Crystal & Space group & System & Functional & Remark & Surface energy [J/m²] \\
\hline
Ca2SeS & R3m & (11-20) surface & r²SCAN+rVV10 & - & 1.02 \\
Ti4Ag2Au3C3 & P63/mmc & (0001) surface & r²SCAN & - & 0.91 \\
Nb$_5$Sr$_4$O$_{15}$ & No. 12 & (311) facet & r²SCAN & - & 1.33 \\
Ag$_{16}$Ba$_2$Li & No. 160 & (01$\bar{1}$1) facet & r²SCAN & - & 0.80 \\
BiLa$_3$O$_4$Se$_3$ & No. 38 & (101) facet & r²SCAN & - & 0.61 \\
CuO$_2$ & No. 61 & (001) facet & r²SCAN+U & - & 0.29 \\
ThSi$_2$ & No. 191 & (10$\bar{1}$0) facet & r²SCAN+rVV10 & - & 1.20 \\
TiMnCo & Cmcm & (100) surface & r²SCAN & - & 2.29 \\
Mn$_5$O$_4$ & No. 8 & (10$\bar{1}$) facet & r²SCAN & - & 0.84 \\
Al3SbTe3 & Cm & (20-1) surface & r²SCAN+rVV10 & may be polar & 0.59 \\
Ga$_6$Mg$_4$Se$_{13}$ & No. 217 & (321) facet & r²SCAN+rVV10 & perhaps lowered by a distortion & 0.39 \\
Be$_3$Cd$_2$Se$_4$S & No. 1 & (210) facet & r²SCAN+rVV10 & - & 0.54 \\